Calculated properties

formula	system	functional	remark	result
bare copper(111)	reaction Ru(C6H6)(chd) → C12H13Ru* + H* (by C-H scission; Ru(C6H6)(chd) = (benzene)(1,3-cyclohexadiene)ruthenium), 0.88 nm² supercell	r2SCAN+rVV10	not checked against measurements	annealed-surface reaction energy, separated reactants to adsorbed products -1.02 eV
pristine (100) surface of TiN	full inhibitor layer of pinacolborane (bound by HBpin → HBpin*), 1.78 nm² surface unit cell, packing density 2.2 molecules/nm²	rev-vdW-DF2//r2SCAN+rVV10	r2SCAN+rVV10 missed its lab check on layers' densities and losses; its electronic state is in doubt	mean reaction energy per molecule -1.54 eV
amorphous HfO2 with 6.7 OH per 100 Å² of surface	tetrakis(dimethylamido)hafnium adsorbed on a full inhibitor layer of 1,2-ethanedithiol (bound by ethanedithiol + OH* → C2H5S2* + H2O; 3.3 per nm²), 1.19 nm² supercell	transition-state theory on r2SCAN+rVV10	not checked against measurements; one patch of a glass that a learned potential made; with estimated vibrations	Arrhenius activation energy of molecular desorption at 250 °C 0.79 eV; log10 of the prefactor of molecular desorption in s⁻¹ at 250 °C 20.5; log10 k_des (k_des in s⁻¹) for desorption of the intact molecule at 150 °C 11.0; log10 k_des (k_des in s⁻¹) for desorption of the intact molecule at 250 °C 12.9
W(110) + (2×1)-O(3-fold hollow) at θ = 1/2	reaction HfCl4 → HfCl3* + Cl* at a full inhibitor layer of aniline (bound by aniline → C6H6N* + ½ H2; 3.5 per nm²), 1.70 nm² supercell	r2SCAN+rVV10	not checked against measurements; the top may be a constrained point on the way into the layer	apparent barrier (transition state vs. separated reactants) 0.91 eV; activation barrier relative to the adsorbed state 1.36 eV
hydroxylated wurtzite ZnO(0001), with 5.6 bridging OH per nm²	reaction Ru(tmm)(CO)3 → Ru(tmm)(CO)2* + CO (Ru(tmm)(CO)3 = tricarbonyl(trimethylenemethane)ruthenium) at a full inhibitor layer of (dimethylamino)trimethylsilane (bound by SiMe3(NMe2) + H* → SiC3H9* + C2H7N; 2.8 per nm²), less one molecule per cell,, 1.44 nm² cell, gas at 10 Pa	transition-state theory on ωB97M-V//r2SCAN+rVV10	not checked against measurements; from a constrained structure, not a true saddle; the polar slab has an unscreened field; with estimated vibrations	log10 of the surface reaction rate constant relative to the adsorbed state, k in s⁻¹, T = 250 °C -4.5
wz-CoO(0001) with 5.7 bridging OH nm⁻², as a model of the native oxide on cobalt	(1-ethyl-1,4-cyclohexadiene)(ethylbenzene)ruthenium adsorbed, 10 Pa gas pressure, 1.40 nm² cell	transition-state theory on optB88-vdW//r2SCAN+rVV10	not checked against measurements; crowded by its periodic images; this method nearly closes the oxide's gap	log10 θ_eq of the intact molecule at 250 °C, neglecting reactions -4.1
Si0.5Ge0.5(100)-(2×1) slab with one Cl adsorbed on each atom of the surface dimers	reaction Cl* + PH2(tBu) → PH(tBu)* + HCl (PH2(tBu) = (tert-butyl)phosphine), 1.22 nm² supercell	rev-vdW-DF2//r2SCAN+rVV10	r2SCAN+rVV10 missed its lab check on barriers; one random arrangement of the alloy	apparent barrier (transition state vs. separated reactants) 0.42 eV; maximum barrier from a local minimum on the reaction path 0.79 eV
hydroxylated monoclinic ZrO2(-111), with 4.5 bridging OH per nm², carrying the product of O-H* + Ru(cymene)(chd) → O-Ru(cymene)(chd·H)*	reaction Ru(cymene)(chd·H)* + H2 → Ru(chd·H)(H2)* + cymene (with the co-reactant's H-H bond parted), 10 Pa gas pressure, 1.33 nm² cell	transition-state theory on optB88-vdW//r2SCAN+rVV10	not checked against measurements; a higher saddle may lie on the way; a lower path may exist; the adsorbed product is no minimum; the saddle covers only part of the step	log10(r_net / s⁻¹) per site at 150 °C, competing reactions neglected -14.3; log10(r_net / s⁻¹) per site at 250 °C, competing reactions neglected -9.9; log10(r_net / s⁻¹) per site at 350 °C, competing reactions neglected -6.9; log10(r_net / s⁻¹) per site at 450 °C, competing reactions neglected -4.8
amorphous SiO2 with 4.1 × 10¹⁴ F atoms/cm²	reaction Ru(PhEt)(Et-chd) → Ru(PhEt)* + Et-chd (Ru(PhEt)(Et-chd) = (1-ethyl-1,4-cyclohexadiene)(ethylbenzene)ruthenium), 10 Pa gas pressure, 1.45 nm² cell	transition-state theory on r2SCAN+rVV10	this method missed its lab check on sticking probabilities; a higher saddle may lie on the way; a lower path may exist; a structure isn't fully relaxed; an unconfirmed saddle; an upper limit; one patch of a glass that a learned potential made; the slab has a lower form	decadic logarithm of the reaction probability per incident molecule at 250 °C -26.5
bare platinum(111)	H2 adsorbed on a full inhibitor layer of acetylacetone (enol) (bound by Hacac → C5H7O2* + ½ H2; 2.4 per nm²), 10 Pa gas pressure, 1.67 nm² cell	transition-state theory on optB88-vdW//r2SCAN+rVV10	r2SCAN+rVV10 missed its lab check on layers' densities and losses	log10 θ_eq of the intact molecule at 250 °C, neglecting reactions -6.8
amorphous Al2O3 with 7.2 OH per 100 Å² of surface	reaction O-[C6H12BO2]* + MoO2Cl2 → O-MoOCl2(O[C6H12BO2])* at a full inhibitor layer of pinacolborane (bound by HBpin + H* → BC6H12O2* + H2; 2.7 per nm²), less one molecule per cell,, 10 Pa gas pressure, 1.11 nm² cell	transition-state theory on rev-vdW-DF2//r2SCAN+rVV10	not checked against measurements; one patch of a glass that a learned potential made; the product can fall back, so it assumes a further step that takes 1 s; the slab has a lower form; with estimated vibrations	log10(r_net / s⁻¹) per site at 250 °C, competing reactions neglected -13.1; log10(r_net / s⁻¹) per site at 400 °C, competing reactions neglected -13.4; log10(r_net / s⁻¹) per site at 550 °C, competing reactions neglected -13.6
bare ruthenium(0001)	H2 adsorbed on a full inhibitor layer of 1-hexyne (bound by BuCCH → C6H9* + ½ H2; 6.3 per nm²), 1.57 nm² supercell	optB88-vdW//r2SCAN+rVV10	r2SCAN+rVV10 missed its lab check on layers' densities and losses	energy of molecular adsorption, with negative values meaning bound -0.07 eV
pristine (110) surface of RuO2	reaction HfCl4 → HfCl3* + Cl* at a full inhibitor layer of aniline (bound by aniline → C6H6N* + H*; 1.7 per nm²), 1.18 nm² supercell	rev-vdW-DF2//r2SCAN+rVV10	not checked against measurements; an unconfirmed saddle; its electronic state is in doubt; r2SCAN+rVV10's magnetism here may be an artefact; the inhibitors move aside, over an unknown barrier	apparent barrier (transition state vs. separated reactants) -2.60 eV; activation barrier relative to the adsorbed state -0.05 eV; ΔE_TS, inhibited minus uninhibited surface, each at its best site 0.38 eV
GaN(0001) with a mixed 3:1 OH:H2O termination, one group on every top Ga atom	reaction O-H* + Ru(tmm)(CO)3 → O-Ru(CO)3(tmm·H)* (Ru(tmm)(CO)3 = tricarbonyl(trimethylenemethane)ruthenium), 1.05 nm² supercell	optB88-vdW//r2SCAN+rVV10	not checked against measurements; includes a surface proton's move; other bonds change too; the polar slab has an unscreened field; the slab has a lower form	annealed-surface reaction energy, separated reactants to adsorbed products -0.09 eV
bare Mo(110)	reaction C8H18O3P* + H2 → OctPO3H2 + H* at a full inhibitor layer of octylphosphonic acid (bound by OctPO3H2 → PC8H18O3* + ½ H2; 5.9 per nm²), 1.54 nm² cell, gas at 10 Pa	transition-state theory on r2SCAN+rVV10	this method missed its lab check on layers' densities and losses	decadic logarithm of the reaction probability per incident molecule at 250 °C -13.8
amorphous WO3 with 4.1 OH per nm² (a model of tungsten's native oxide)	tetrakis(dimethylamido)molybdenum adsorbed, 1.46 nm² cell	transition-state theory on r2SCAN+rVV10	not checked against measurements; one patch of a glass that a learned potential made	Arrhenius activation energy of molecular desorption at 250 °C 1.86 eV; log10 of the prefactor of molecular desorption in s⁻¹ at 250 °C 21.2; log10 k_des (k_des in s⁻¹) for desorption of the intact molecule at 150 °C -1.0; log10 k_des (k_des in s⁻¹) for desorption of the intact molecule at 250 °C 3.3; log10 k_des (k_des in s⁻¹) for desorption of the intact molecule at 350 °C 6.1; log10 k_des (k_des in s⁻¹) for desorption of the intact molecule at 450 °C 8.2
pristine (110) surface of NiAl	MoF6 adsorbed, 0.92 nm² supercell	r2SCAN+rVV10	the adsorbed molecule has a nearly broken bond	nearest-neighbour distance from the molecule's F to surface Al 1.78 Å; nearest-neighbour distance from the molecule's Mo to surface Ni 2.45 Å; nearest-neighbour distance from the molecule's Mo to surface Al 3.04 Å; relative lengthening of the molecule's most elongated Mo-F bond upon adsorption 21 %; Bader charge of the adsorbate -2.19 e
a-Si3N4 with 4.3 NH2/nm² and 4.3 NH/nm²	reaction [C6H5O]* + Ru(EtCp)2 → EtCp* + [C6H5O]Ru(EtCp) (Ru(EtCp)2 = bis(ethylcyclopentadienyl)ruthenium) at a full inhibitor layer of phenol (bound by phenol → C6H5O* + H*; 1.7 per nm²), less one molecule per cell,, 10 Pa gas pressure, 1.16 nm² cell	transition-state theory on rev-vdW-DF2//r2SCAN+rVV10	not checked against measurements; from a constrained structure, not a true saddle; its edge-sharing tetrahedra may be unusually reactive; one patch of a glass that a learned potential made; the final products' energy is unknown; the slab has a lower form; with estimated vibrations	log10(r_net / s⁻¹) per site at 150 °C, competing reactions neglected -51.3; log10(r_net / s⁻¹) per site at 250 °C, competing reactions neglected -41.8; log10(r_net / s⁻¹) per site at 350 °C, competing reactions neglected -35.3
amorphous MoO3 with 4.1 OH per nm² (a model of molybdenum's native oxide), carrying the product of Ru(PhEt)(Et-chd) → Ru(PhEt)* + Et-chd	reaction Ru(PhEt)* + H2 → RuH(PhEt)* + H* (with that H on an atom that held the fragment), 1.46 nm² supercell	r2SCAN+rVV10	not checked against measurements; one patch of a glass that a learned potential made; the precursor's own reaction is doubtful	energy of the adsorbed products relative to the separated reactants -0.12 eV
bare rhodium(111)	reaction MoCl5 → MoCl4* + Cl* at a full inhibitor layer of butanethiol (bound by BuSH → C4H9S* + ½ H2; 7.0 per nm²), less one molecule per cell,, 0.99 nm² supercell	optB88-vdW//r2SCAN+rVV10	not checked against measurements; an inhibitor lifts off the surface, over an unknown barrier; includes a rearrangement of the surface; its electronic state is in doubt; r2SCAN+rVV10's magnetism here may be an artefact; the inhibitors move aside, over an unknown barrier; the reference layer relaxed to a lower form; the top may be a constrained point on the way into the layer	apparent barrier (transition state vs. separated reactants) 2.40 eV; ΔE_TS, inhibited minus uninhibited surface, each at its best site 6.48 eV
H-terminated Si(100)-(2×1), one H per surface dimer atom	reaction Hf(OiPr)4 → HfC12H28O4(H)* (in which the surface's Si-H bond parts, with what it took from the surface in brackets; Hf(OiPr)4 = tetraisopropoxohafnium), 2.36 nm² supercell	rev-vdW-DF2//r2SCAN+rVV10	not checked against measurements; other bonds change too	energy of the adsorbed products relative to the separated reactants -0.36 eV
bare C54-TiSi2(001)	H2 adsorbed on a full inhibitor layer of ethanol (bound by EtOH → C2H5O* + H*; 5.1 per nm²), 1.57 nm² cell, gas at 10 Pa	transition-state theory on rev-vdW-DF2//r2SCAN+rVV10	r2SCAN+rVV10 missed its lab check on layers' densities and losses; the reference surface relaxed to a lower form; the slab has a lower form	log10 θ_eq of the intact molecule at 250 °C, neglecting reactions -6.3
amorphous Ta2O5 with 4.7 OH per 100 Å² of surface	reaction O-[C5H13O2Si]* + MoCl5 → O-MoCl4* + [C5H13O2Si]Cl at a full inhibitor layer of trimethoxy(propyl)silane (bound by Si(nPr)(OMe)3 + H* → SiC5H13O2* + CH4O; 1.6 per nm²), less one molecule per cell,, 1.27 nm² supercell	HSE06-D3(BJ)//r2SCAN+rVV10	not checked against measurements; one patch of a glass that a learned potential made; other bonds change too; the slab has a lower form	energy of the adsorbed products relative to the separated reactants -1.17 eV; ΔE_rxn (separated reactants → separated products) -0.12 eV
hydroxylated hexagonal La2O3(0001), with 10.0 OH per nm²	reaction [C4H9S]* + MoO2Cl2 → Cl* + [C4H9S]MoO2Cl at a full inhibitor layer of butanethiol (bound by BuSH + OH* → C4H9S* + H2O; 5.8 per nm²), 1.20 nm² cell, gas at 10 Pa	transition-state theory on rev-vdW-DF2//r2SCAN+rVV10	not checked against measurements; from a constrained structure, not a true saddle; in the adsorbed product the ligand only bridges to the surface; other bonds change too; the constraint may raise the top; the slab has a lower form; the surface has many forms, and lower ones may exist; with estimated vibrations	log10(r_net / s⁻¹) per site at 250 °C, competing reactions neglected -14.9; log10(r_net / s⁻¹) per site at 400 °C, competing reactions neglected -11.9; log10(r_net / s⁻¹) per site at 550 °C, competing reactions neglected -9.9